Crystal, Symmetry, Method, Remark, B/G, Longitudinal elastic wave velocity (vl) [km/s], Shear wave velocity [km/s], Debye-averaged speed of sound [km/s], Debye temperature θD [K], Minimal lattice thermal conductivity (k_min) [W/(m·K)]
AlIrMnPt, I-4m2, r2SCAN, "metallic, and in good metals electrons carry most of the heat", 2.27, 4.99, 2.63, 2.94, 362, 0.98
C₆Cs₂FeMnN₆, Fm-3m, r2SCAN, -, 3.89, 4.89, 2.14, 2.42, 275, 0.74
FO₄RhS, P-1, r2SCAN, -, 1.65, 5.26, 3.04, 3.38, 443, 1.2
Sr2Bi2O5, Pnma, r2SCAN, -, 1.76, 3.66, 2.08, 2.31, 258, 0.61
Au₃Sr₂Zn₂, Cmcm, r2SCAN, "metallic, and in good metals electrons carry most of the heat", 3.17, 3.11, 1.47, 1.65, 172, 0.41
Sr2AgGa3Al4, P-4m2, r2SCAN, "metallic, and in good metals electrons carry most of the heat", 1.65, 4.88, 2.82, 3.13, 337, 0.76
Ni₂S₄V, Imma, r2SCAN, "metallic, and in good metals electrons carry most of the heat", 1.89, 5.78, 3.22, 3.58, 424, 1.1
CaGeO₅Ti, C2/c, r2SCAN, -, 3.34, 6.45, 2.99, 3.36, 436, 1.3